DFT results

1. the gas-phase dissociative ionization e⁻ + BH(NH3) → BH + NH3⁺ + 2 e⁻: CCSD(T)//ωB97X-D3(BJ) (remark: not checked against measurements; a ground state's spin is unsure; spin-contaminated) thermochemical threshold E_th(0 K) 10.66 eV
2. gas-phase dissociative electron attachment e⁻ + La(iPrCp)2 → La(iPrCp) + iPrCp⁻: r2SCAN-D4//ωB97X-D3(BJ) (remark: not checked against measurements; a ground state's spin is unsure) thermochemical threshold E_th(0 K) 2.40 eV
3. dissociative (e,2e) ionization of gas-phase Ir(NH₃) to Ir⁺ and neutral NH₃: PBE0-D3(BJ)//ωB97X-D3(BJ) (remark: not checked against measurements; a ground state's spin is unsure) thermochemical threshold E_th(0 K) 9.80 eV
4. gas-phase ion-pair formation e⁻ + HfCp2Cl2 → HfCp2Cl⁺ + Cl⁻ + e⁻: r2SCAN-D4//ωB97X-D3(BJ) (remark: not checked against measurements) thermochemical threshold E_th(0 K) 7.03 eV
5. reaction ReO₂Cl₂(g) + e⁻ → ReO₂Cl⁺(g) + Cl(g) + 2e⁻: PBE0-D3(BJ)//ωB97X-D3(BJ) (remark: not checked against measurements) thermochemical threshold E_th(0 K) 13.05 eV
6. electron-impact fragmentation of BBr₂(SH) gas into the cation BBr(SH)⁺ and the atomic anion Br⁻: CCSD(T)//ωB97X-D3(BJ) (remark: not checked against measurements) thermochemical threshold E_th(0 K) 8.04 eV
7. Fe(CO) + F⁺ + 2e⁻ channel in the electron ionization of gas-phase FeF(CO): CCSD(T)//ωB97X-D3(BJ) (remark: not checked against measurements; a ground state's spin is unsure) thermochemical threshold E_th(0 K) 23.16 eV
8. SiH₂Br + Cl⁺ + 2e⁻ channel in the electron ionization of gas-phase SiH₂ClBr: PBE0-D3(BJ)//ωB97X-D3(BJ) (remark: not checked against measurements) thermochemical threshold E_th(0 K) 17.53 eV
9. electron-attachment-induced fragmentation of vapor-phase HfF₃(NH₂) into HfF₂(NH₂)⁻ and neutral F: PBE0-D3(BJ)//ωB97X-D3(BJ) (remark: not checked against measurements) thermochemical threshold E_th(0 K) 6.06 eV
10. polar dissociation of an isolated HfF₄(NH₃) molecule to HfF₄⁻ and NH₃⁺ by electron impact: CCSD(T)//ωB97X-D3(BJ) (remark: not checked against measurements) thermochemical threshold E_th(0 K) 10.75 eV
11. electron-attachment-induced fragmentation of vapor-phase AlF(OH)₂ into Al(OH)₂⁻ and neutral F: PBE0-D3(BJ)//ωB97X-D3(BJ) (remark: not checked against measurements) thermochemical threshold E_th(0 K) 5.15 eV
12. the gas-phase dissociative electron attachment e⁻ + MoF3(NH2) → MoF3 + NH2⁻: B2GP-PLYP-D3(BJ)//ωB97X-D3(BJ) (remark: not checked against measurements) thermochemical threshold E_th(0 K) 2.28 eV